Relaxed structures from a DFT study of Si2H6 adsorbed on Si-terminated PtSi(011) (axes b < a < c) precovered with 15.8 Si per nm²

They can include metastable forms and reference structures, such as a clean host or a free molecule. Learned potentials proposed many of the starting structures, and made any amorphous part.

A slab (H6Pt48Si75), relaxed in rev-vdW-DF2 with the first 48 atoms held:
129
Lattice="13.2958 0 0 -5.9615 11.8844 0 0 0 27.5" pbc="T T F"
Si 6.135 1.099 6
Si 12.101 1.52 6
Si 1.321 4.07 6
Si 7.286 4.491 6
Si -3.494 7.041 6
Si 2.472 7.462 6
Si 4.988 10.012 6
Si -2.342 10.433 6
Pt 3.877 0.831 6.859
Pt 8.06 2.352 6.859
Pt -0.938 3.802 6.859
Pt 3.245 5.323 6.859
Pt 7.544 6.773 6.859
Pt -1.569 8.294 6.859
Pt 2.729 9.744 6.859
Pt 6.912 11.265 6.859
Pt 10.164 0.376 7.21
Pt 1.167 1.826 7.21
Pt 5.35 3.347 7.21
Pt 9.648 4.797 7.21
Pt 0.535 6.318 7.21
Pt 4.834 7.768 7.21
Pt -4.279 9.289 7.21
Pt 0.019 10.739 7.21
Si 7.906 0.108 8.069
Si 10.422 2.658 8.069
Si 3.091 3.079 8.069
Si 5.607 5.629 8.069
Si -1.723 6.051 8.069
Si 0.793 8.601 8.069
Si 6.758 9.022 8.069
Si -4.021 11.572 8.069
Si 4.608 0.151 9.099
Si 7.124 2.701 9.099
Si -0.206 3.122 9.099
Si 2.31 5.672 9.099
Si 8.275 6.093 9.099
Si -2.505 8.643 9.099
Si 3.461 9.065 9.099
Si 5.977 11.615 9.099
Pt 0.567 0.984 9.958
Pt 4.866 2.433 9.958
Pt 9.049 3.955 9.958
Pt 0.051 5.405 9.958
Pt 4.234 6.926 9.958
Pt 8.533 8.376 9.958
Pt -0.58 9.897 9.958
Pt 3.719 11.347 9.958
Pt 6.952 0.451 10.278
Pt 11.157 1.958 10.278
Pt 2.111 3.391 10.282
Pt 6.35 4.929 10.301
Pt -2.695 6.368 10.29
Pt 1.512 7.902 10.316
Pt -3.316 10.869 10.301
Pt 5.83 9.365 10.378
Si 2.902 1.281 11.114
Si 8.895 1.698 11.114
Si -1.916 4.25 11.115
Si 4.076 4.642 11.054
Si -0.755 7.639 11.117
Si 1.767 10.206 11.111
Si 6.58 7.212 11.156
Si 7.732 10.633 11.26
Si -0.37 1.256 12.22
Si 0.739 4.672 12.208
Si 3.298 7.178 12.216
Si 9.262 7.606 12.198
Si -1.557 10.239 12.186
Si 4.438 10.533 12.208
Si 5.607 1.804 12.274
Si 8.05 4.274 12.269
Pt 10.629 0.918 12.955
Pt -3.886 9.86 13.032
Pt 0.43 11.508 13.02
Pt 1.546 2.568 13.075
Pt 10.07 5.517 13.128
Pt 0.982 6.906 13.075
Pt 5.225 8.429 13.19
Pt 3.587 0.475 13.275
Pt -1.179 3.44 13.297
Pt 3.153 4.934 13.258
Pt -1.682 8.025 13.323
Pt 2.493 9.345 13.27
Pt 8.05 2.012 13.355
Pt 7.328 6.423 13.371
Pt 6.762 10.978 13.65
Pt 5.988 3.799 13.768
Si 3.812 2.755 14.189
Si 9.902 3.27 14.239
Si -0.961 5.779 14.179
Si 4.992 6.11 14.232
Si 7.587 8.731 14.236
Si 0.209 9.322 14.152
Si 2.726 11.655 14.171
Si 1.325 0.472 14.394
Si 5.589 0.016 15.311
Si 11.2 0.273 15.383
Si -3.393 9.46 15.507
Si 1.033 2.749 15.612
Si 1.131 6.475 15.571
Si 4.408 8.425 15.575
Si 11.979 2.48 15.69
Si 10.168 5.524 15.697
Si 2.71 4.782 15.789
Si 8.07 6.583 15.799
Si 2.063 8.694 15.793
Si -2.7 11.66 15.776
Si 6.073 2.435 15.872
Si -1.458 8.274 15.922
Si 8.366 1.892 16.011
Si 6.128 10.017 16.033
Si 6.388 4.971 16.062
Si 3.155 11.568 16.5
Si 3.756 2.747 16.604
Si 4.483 6.288 16.644
Si 0.186 9.909 16.6
Si -0.988 6.098 16.744
Si 10.062 3.414 16.773
Si 8.037 8.742 16.764
Si 2.051 1.22 17.235
H 5.4 0.919 18.456
H -2.508 9.746 18.483
H 0.881 11.225 19.602
Si 5.524 0.041 19.663
Si -2.212 10.389 19.801
H -3.452 11.07 20.278
H -1.851 9.309 20.771
H 5.505 0.918 20.875

A slab (H6Pt48Si75), relaxed in rev-vdW-DF2 with the first 48 atoms held:
129
Lattice="13.2958 0 0 -5.9615 11.8844 0 0 0 27.5" pbc="T T F"
Si 6.135 1.099 6
Si 12.101 1.52 6
Si 1.321 4.07 6
Si 7.286 4.491 6
Si -3.494 7.041 6
Si 2.472 7.462 6
Si 4.988 10.012 6
Si -2.342 10.433 6
Pt 3.877 0.831 6.859
Pt 8.06 2.352 6.859
Pt -0.938 3.802 6.859
Pt 3.245 5.323 6.859
Pt 7.544 6.773 6.859
Pt -1.569 8.294 6.859
Pt 2.729 9.744 6.859
Pt 6.912 11.265 6.859
Pt 10.164 0.376 7.21
Pt 1.167 1.826 7.21
Pt 5.35 3.347 7.21
Pt 9.648 4.797 7.21
Pt 0.535 6.318 7.21
Pt 4.834 7.768 7.21
Pt -4.279 9.289 7.21
Pt 0.019 10.739 7.21
Si 7.906 0.108 8.069
Si 10.422 2.658 8.069
Si 3.091 3.079 8.069
Si 5.607 5.629 8.069
Si -1.723 6.051 8.069
Si 0.793 8.601 8.069
Si 6.758 9.022 8.069
Si -4.021 11.572 8.069
Si 4.608 0.151 9.099
Si 7.124 2.701 9.099
Si -0.206 3.122 9.099
Si 2.31 5.672 9.099
Si 8.275 6.093 9.099
Si -2.505 8.643 9.099
Si 3.461 9.065 9.099
Si 5.977 11.615 9.099
Pt 0.567 0.984 9.958
Pt 4.866 2.433 9.958
Pt 9.049 3.955 9.958
Pt 0.051 5.405 9.958
Pt 4.234 6.926 9.958
Pt 8.533 8.376 9.958
Pt -0.58 9.897 9.958
Pt 3.719 11.347 9.958
Pt 6.953 0.45 10.277
Pt 11.158 1.958 10.277
Pt 2.111 3.393 10.282
Pt 6.35 4.928 10.3
Pt -2.693 6.37 10.293
Pt 1.511 7.901 10.315
Pt -3.316 10.869 10.3
Pt 5.829 9.365 10.38
Si 2.901 1.283 11.106
Si 8.896 1.697 11.113
Si -1.915 4.249 11.116
Si 4.076 4.643 11.059
Si -0.754 7.64 11.125
Si 1.767 10.204 11.108
Si 6.578 7.212 11.156
Si 7.731 10.633 11.261
Si -0.367 1.255 12.222
Si 0.741 4.669 12.208
Si 3.3 7.175 12.22
Si 9.261 7.602 12.196
Si -1.556 10.236 12.184
Si 4.436 10.529 12.209
Si 5.609 1.804 12.273
Si 8.05 4.272 12.269
Pt 10.631 0.914 12.953
Pt -3.89 9.855 13.025
Pt 0.432 11.507 13.016
Pt 1.549 2.568 13.078
Pt 10.072 5.516 13.127
Pt 0.978 6.902 13.07
Pt 5.221 8.429 13.202
Pt 3.585 0.47 13.258
Pt -1.177 3.436 13.297
Pt 3.159 4.933 13.268
Pt -1.683 8.032 13.334
Pt 2.485 9.343 13.267
Pt 8.054 2.009 13.354
Pt 7.328 6.421 13.368
Pt 6.764 10.978 13.657
Pt 5.994 3.794 13.777
Si 3.818 2.745 14.185
Si 9.905 3.268 14.239
Si -0.96 5.777 14.176
Si 4.998 6.105 14.241
Si 7.585 8.727 14.235
Si 0.205 9.331 14.163
Si 2.729 11.651 14.169
Si 1.329 0.473 14.393
Si 5.601 0.004 15.311
Si 11.207 0.271 15.38
Si -3.379 9.442 15.498
Si 1.038 2.743 15.617
Si 1.137 6.466 15.562
Si 4.413 8.418 15.591
Si 11.983 2.479 15.691
Si 10.164 5.52 15.692
Si 2.715 4.771 15.797
Si 8.065 6.573 15.797
Si 2.064 8.687 15.786
Si -2.689 11.643 15.755
Si 6.08 2.421 15.87
Si -1.444 8.27 15.941
Si 8.375 1.886 16.008
Si 6.135 10.014 16.042
Si 6.388 4.958 16.077
Si 3.164 11.561 16.497
Si 3.759 2.724 16.596
Si 0.201 9.913 16.623
Si -0.986 6.08 16.733
Si 4.489 6.277 16.653
Si 10.066 3.411 16.773
Si 8.047 8.733 16.758
Si 2.055 1.187 17.224
H 2.191 7.692 18.441
H 1.151 4.145 18.515
H 3.356 4.408 19.501
Si 1.908 4.751 19.654
Si 1.644 7.082 19.696
H 0.204 7.462 19.814
H 1.408 4.152 20.928
H 2.394 7.659 20.854

A slab (H6Pt48Si75), relaxed in rev-vdW-DF2 with the first 48 atoms held:
129
Lattice="13.2958 0 0 -5.9615 11.8844 0 0 0 27.5" pbc="T T F"
Si 6.135 1.099 6
Si 12.101 1.52 6
Si 1.321 4.07 6
Si 7.286 4.491 6
Si -3.494 7.041 6
Si 2.472 7.462 6
Si 4.988 10.012 6
Si -2.342 10.433 6
Pt 3.877 0.831 6.859
Pt 8.06 2.352 6.859
Pt -0.938 3.802 6.859
Pt 3.245 5.323 6.859
Pt 7.544 6.773 6.859
Pt -1.569 8.294 6.859
Pt 2.729 9.744 6.859
Pt 6.912 11.265 6.859
Pt 10.164 0.376 7.21
Pt 1.167 1.826 7.21
Pt 5.35 3.347 7.21
Pt 9.648 4.797 7.21
Pt 0.535 6.318 7.21
Pt 4.834 7.768 7.21
Pt -4.279 9.289 7.21
Pt 0.019 10.739 7.21
Si 7.906 0.108 8.069
Si 10.422 2.658 8.069
Si 3.091 3.079 8.069
Si 5.607 5.629 8.069
Si -1.723 6.051 8.069
Si 0.793 8.601 8.069
Si 6.758 9.022 8.069
Si -4.021 11.572 8.069
Si 4.608 0.151 9.099
Si 7.124 2.701 9.099
Si -0.206 3.122 9.099
Si 2.31 5.672 9.099
Si 8.275 6.093 9.099
Si -2.505 8.643 9.099
Si 3.461 9.065 9.099
Si 5.977 11.615 9.099
Pt 0.567 0.984 9.958
Pt 4.866 2.433 9.958
Pt 9.049 3.955 9.958
Pt 0.051 5.405 9.958
Pt 4.234 6.926 9.958
Pt 8.533 8.376 9.958
Pt -0.58 9.897 9.958
Pt 3.719 11.347 9.958
Pt 6.952 0.451 10.278
Pt 11.157 1.958 10.277
Pt 2.111 3.391 10.282
Pt 6.35 4.929 10.301
Pt -2.695 6.369 10.29
Pt 1.512 7.902 10.315
Pt -3.316 10.868 10.301
Pt 5.83 9.365 10.378
Si 2.902 1.281 11.115
Si 8.895 1.698 11.114
Si -1.915 4.25 11.115
Si 4.076 4.642 11.054
Si -0.755 7.639 11.117
Si 1.768 10.206 11.112
Si 6.58 7.212 11.156
Si 7.732 10.633 11.26
Si -0.37 1.257 12.221
Si 0.74 4.672 12.208
Si 3.299 7.178 12.216
Si 9.262 7.606 12.198
Si -1.557 10.239 12.186
Si 4.437 10.534 12.208
Si 5.607 1.805 12.274
Si 8.05 4.275 12.269
Pt 10.629 0.919 12.954
Pt -3.885 9.86 13.032
Pt 0.431 11.508 13.018
Pt 1.546 2.569 13.077
Pt 10.07 5.517 13.128
Pt 0.983 6.905 13.075
Pt 5.226 8.429 13.189
Pt 3.588 0.476 13.275
Pt -1.179 3.44 13.297
Pt 3.154 4.935 13.259
Pt -1.681 8.025 13.324
Pt 2.493 9.345 13.272
Pt 8.05 2.012 13.355
Pt 7.329 6.424 13.372
Pt 6.762 10.978 13.649
Pt 5.988 3.798 13.767
Si 3.812 2.755 14.191
Si 9.902 3.27 14.239
Si -0.96 5.779 14.18
Si 4.992 6.111 14.232
Si 7.587 8.731 14.237
Si 0.209 9.323 14.151
Si 2.727 11.656 14.171
Si 1.324 0.472 14.393
Si 5.586 0.019 15.306
Si 11.201 0.275 15.381
Si -3.394 9.461 15.507
Si 1.036 2.746 15.617
Si 1.13 6.476 15.571
Si 4.407 8.425 15.575
Si 11.981 2.482 15.69
Si 10.168 5.524 15.697
Si 2.71 4.782 15.79
Si 8.071 6.583 15.8
Si 2.062 8.696 15.797
Si -2.702 11.66 15.776
Si 6.073 2.435 15.872
Si -1.46 8.273 15.92
Si 8.366 1.891 16.01
Si 6.128 10.017 16.032
Si 6.388 4.971 16.061
Si 3.158 11.567 16.498
Si 3.757 2.748 16.605
Si 4.483 6.288 16.644
Si 0.183 9.914 16.597
Si -0.988 6.099 16.745
Si 10.062 3.413 16.772
Si 8.036 8.743 16.764
Si 2.057 1.219 17.241
H 5.423 0.858 18.411
H -2.628 10.004 18.47
H 1.164 11.406 19.504
Si -0.253 11.869 19.594
Si -1.749 10.047 19.68
H -1.01 8.751 19.77
H 5.559 0.825 20.823
H -2.634 10.175 20.879

A slab (H6Pt48Si75), relaxed in rev-vdW-DF2 with the first 48 atoms held:
129
Lattice="13.2958 0 0 -5.9615 11.8844 0 0 0 27.5" pbc="T T F"
Si 6.135 1.099 6
Si 12.101 1.52 6
Si 1.321 4.07 6
Si 7.286 4.491 6
Si -3.494 7.041 6
Si 2.472 7.462 6
Si 4.988 10.012 6
Si -2.342 10.433 6
Pt 3.877 0.831 6.859
Pt 8.06 2.352 6.859
Pt -0.938 3.802 6.859
Pt 3.245 5.323 6.859
Pt 7.544 6.773 6.859
Pt -1.569 8.294 6.859
Pt 2.729 9.744 6.859
Pt 6.912 11.265 6.859
Pt 10.164 0.376 7.21
Pt 1.167 1.826 7.21
Pt 5.35 3.347 7.21
Pt 9.648 4.797 7.21
Pt 0.535 6.318 7.21
Pt 4.834 7.768 7.21
Pt -4.279 9.289 7.21
Pt 0.019 10.739 7.21
Si 7.906 0.108 8.069
Si 10.422 2.658 8.069
Si 3.091 3.079 8.069
Si 5.607 5.629 8.069
Si -1.723 6.051 8.069
Si 0.793 8.601 8.069
Si 6.758 9.022 8.069
Si -4.021 11.572 8.069
Si 4.608 0.151 9.099
Si 7.124 2.701 9.099
Si -0.206 3.122 9.099
Si 2.31 5.672 9.099
Si 8.275 6.093 9.099
Si -2.505 8.643 9.099
Si 3.461 9.065 9.099
Si 5.977 11.615 9.099
Pt 0.567 0.984 9.958
Pt 4.866 2.433 9.958
Pt 9.049 3.955 9.958
Pt 0.051 5.405 9.958
Pt 4.234 6.926 9.958
Pt 8.533 8.376 9.958
Pt -0.58 9.897 9.958
Pt 3.719 11.347 9.958
Pt 6.953 0.45 10.281
Pt 11.158 1.958 10.278
Pt 2.11 3.391 10.283
Pt 6.349 4.928 10.304
Pt -2.694 6.369 10.292
Pt 1.511 7.903 10.317
Pt -3.315 10.868 10.3
Pt 5.83 9.365 10.377
Si 2.9 1.281 11.111
Si 8.895 1.699 11.116
Si -1.914 4.25 11.115
Si 4.075 4.643 11.053
Si -0.755 7.64 11.121
Si 1.767 10.206 11.114
Si 6.582 7.212 11.158
Si 7.733 10.633 11.258
Si -0.368 1.259 12.222
Si 0.739 4.673 12.209
Si 3.296 7.182 12.213
Si 9.266 7.606 12.199
Si -1.553 10.238 12.187
Si 4.435 10.536 12.207
Si 5.604 1.795 12.265
Si 8.06 4.277 12.268
Pt 10.63 0.92 12.954
Pt -3.883 9.861 13.03
Pt 0.433 11.508 13.024
Pt 1.546 2.571 13.083
Pt 10.072 5.518 13.133
Pt 0.982 6.907 13.078
Pt 5.227 8.432 13.182
Pt 3.588 0.474 13.267
Pt -1.178 3.44 13.298
Pt 3.153 4.937 13.257
Pt -1.679 8.029 13.328
Pt 2.492 9.346 13.274
Pt 8.051 2.014 13.359
Pt 7.332 6.429 13.377
Pt 6.763 10.978 13.645
Pt 5.979 3.803 13.719
Si 3.81 2.753 14.181
Si 9.906 3.27 14.242
Si -0.957 5.779 14.181
Si 4.986 6.124 14.22
Si 7.591 8.735 14.238
Si 0.21 9.327 14.167
Si 2.729 11.657 14.172
Si 1.328 0.47 14.393
Si 5.598 0.019 15.315
Si 11.204 0.278 15.381
Si -3.387 9.464 15.509
Si 1.049 2.738 15.63
Si 1.137 6.476 15.573
Si 4.408 8.428 15.571
Si 11.992 2.483 15.689
Si 10.177 5.524 15.702
Si 6.088 2.452 15.838
Si 2.722 4.786 15.789
Si 8.086 6.592 15.805
Si 2.063 8.696 15.802
Si -2.693 11.664 15.773
Si -1.452 8.28 15.932
Si 8.376 1.9 16.01
Si 6.4 4.982 16.014
Si 6.129 10.019 16.027
Si 3.159 11.573 16.5
Si 3.782 2.757 16.593
Si 4.5 6.29 16.638
Si 0.191 9.921 16.623
Si -0.98 6.1 16.745
Si 10.074 3.414 16.777
Si 8.04 8.751 16.77
Si 2.095 1.227 17.256
H 5.641 0.745 18.342
H 7.401 4.079 18.773
H 5.065 4.146 19.436
Si 6.282 1.194 19.619
H 7.651 0.599 19.691
Si 6.397 3.537 19.741
H 5.463 0.671 20.754
H 6.806 3.946 21.119

A slab (H6Pt48Si75), relaxed in rev-vdW-DF2 with the first 48 atoms held:
129
Lattice="13.2958 0 0 -5.9615 11.8844 0 0 0 27.5" pbc="T T F"
Si 6.135 1.099 6
Si 12.101 1.52 6
Si 1.321 4.07 6
Si 7.286 4.491 6
Si -3.494 7.041 6
Si 2.472 7.462 6
Si 4.988 10.012 6
Si -2.342 10.433 6
Pt 3.877 0.831 6.859
Pt 8.06 2.352 6.859
Pt -0.938 3.802 6.859
Pt 3.245 5.323 6.859
Pt 7.544 6.773 6.859
Pt -1.569 8.294 6.859
Pt 2.729 9.744 6.859
Pt 6.912 11.265 6.859
Pt 10.164 0.376 7.21
Pt 1.167 1.826 7.21
Pt 5.35 3.347 7.21
Pt 9.648 4.797 7.21
Pt 0.535 6.318 7.21
Pt 4.834 7.768 7.21
Pt -4.279 9.289 7.21
Pt 0.019 10.739 7.21
Si 7.906 0.108 8.069
Si 10.422 2.658 8.069
Si 3.091 3.079 8.069
Si 5.607 5.629 8.069
Si -1.723 6.051 8.069
Si 0.793 8.601 8.069
Si 6.758 9.022 8.069
Si -4.021 11.572 8.069
Si 4.608 0.151 9.099
Si 7.124 2.701 9.099
Si -0.206 3.122 9.099
Si 2.31 5.672 9.099
Si 8.275 6.093 9.099
Si -2.505 8.643 9.099
Si 3.461 9.065 9.099
Si 5.977 11.615 9.099
Pt 0.567 0.984 9.958
Pt 4.866 2.433 9.958
Pt 9.049 3.955 9.958
Pt 0.051 5.405 9.958
Pt 4.234 6.926 9.958
Pt 8.533 8.376 9.958
Pt -0.58 9.897 9.958
Pt 3.719 11.347 9.958
Pt 6.953 0.45 10.28
Pt 11.158 1.958 10.278
Pt 2.111 3.393 10.284
Pt 6.35 4.929 10.301
Pt -2.695 6.368 10.29
Pt 1.512 7.902 10.317
Pt -3.315 10.868 10.3
Pt 5.829 9.364 10.375
Si 2.901 1.282 11.109
Si 8.895 1.699 11.113
Si -1.915 4.25 11.115
Si 4.077 4.642 11.058
Si -0.755 7.639 11.119
Si 1.767 10.205 11.113
Si 6.58 7.211 11.159
Si 7.732 10.633 11.254
Si -0.368 1.258 12.221
Si 0.74 4.67 12.209
Si 3.297 7.176 12.217
Si 9.264 7.605 12.197
Si -1.554 10.239 12.185
Si 4.434 10.532 12.207
Si 5.608 1.802 12.271
Si 8.049 4.276 12.269
Pt 10.629 0.917 12.953
Pt -3.885 9.859 13.027
Pt 0.433 11.507 13.021
Pt 1.548 2.569 13.082
Pt 10.07 5.519 13.127
Pt 0.982 6.903 13.075
Pt 5.224 8.427 13.184
Pt 3.589 0.475 13.264
Pt -1.179 3.44 13.298
Pt 3.156 4.933 13.266
Pt -1.679 8.031 13.325
Pt 2.489 9.343 13.274
Pt 8.05 2.012 13.354
Pt 7.33 6.426 13.377
Pt 6.763 10.974 13.639
Pt 5.988 3.798 13.764
Si 3.814 2.75 14.195
Si 9.901 3.272 14.236
Si -0.962 5.781 14.178
Si 4.993 6.112 14.233
Si 7.589 8.731 14.237
Si 0.207 9.329 14.168
Si 2.728 11.655 14.172
Si 1.326 0.467 14.388
Si 5.599 0.013 15.312
Si 11.199 0.272 15.372
Si -3.394 9.456 15.505
Si 1.038 2.734 15.623
Si 1.129 6.466 15.573
Si 4.398 8.423 15.569
Si 11.982 2.478 15.682
Si 10.168 5.525 15.695
Si 2.712 4.776 15.8
Si 8.072 6.587 15.806
Si 2.053 8.687 15.804
Si -2.691 11.651 15.757
Si 6.08 2.435 15.867
Si -1.455 8.28 15.927
Si 8.373 1.892 16.008
Si 6.123 10.012 16.021
Si 6.39 4.973 16.06
Si 3.158 11.568 16.5
Si 3.766 2.742 16.611
Si 4.484 6.288 16.645
Si 0.187 9.92 16.628
Si -0.992 6.103 16.74
Si 10.067 3.414 16.769
Si 8.034 8.749 16.769
Si 2.073 1.197 17.231
H 12.015 0.765 18.197
H 0.762 3.714 18.726
Si 12.364 1.107 19.612
Si -0.188 3.327 19.816
H -1.355 4.261 19.775
H 0.102 0.141 20.09
H 11.134 0.939 20.447
H 0.507 3.494 21.129
